Simulation summary

## Mg3ZnCd (Imm2), at 0.5 GPa
DFT (r2SCAN) results
largest Mg–ligand distance in the first coordination shell: 3.357 Å
ΔV/V0: -1.009 %

## BaMg2O3 (Immm), at 8 GPa
DFT (r2SCAN) results
largest Mg–ligand distance in the first coordination shell: 2.066 Å
ΔV/V0: -5.851 %